Compound & Symmetry & System & observed & Theory & Remark & ΔEf [eV atom⁻¹] \\
\hline
HfSiO4 (hafnium silicate) & F-43m, no. 216 & - & HfSiO4 (hafnon (zircon structure), I41/amd): formation enthalpy -2050.6 kJ/mol (298 K, drop solution calorimetry) & GGA-PBE & - & -2.97 \\
Li2ZnSi2O6 & P2, no. 3 & - & - & MACE-MPA-0 (machine-learned potential) & - & -2.52 \\
Ag4Li3Zn & Im-3m & - & - & PBE+D3(BJ) & doubtful: it includes the strain energy of another functional's geometry & -0.23 \\
Sc2Sb2S3Te3 & Cm, no. 8 & 2D sheet, 1-layer-thick film & - & PBE+D3(BJ) & - & -0.77 \\
InAlN2 & R3m, no. 160 & - & - & GGA-PBE & - & -0.52 \\
HfZrTiGeO8 & I-4 & - & - & WC & doubtful: it includes the strain energy of another functional's geometry & -3.01 \\
ZrO2 (zirconium dioxide) & Pca21, no. 29 & - & ZrO2 (phase not stated): formation enthalpy -1096.7 kJ/mol, or -3.7889 eV/atom & SevenNet-0+D3(BJ) (machine-learned potential) & - & -3.42 \\
WMoGe2Si2 & C2/m & - & - & GGA-PBE & - & -0.20 \\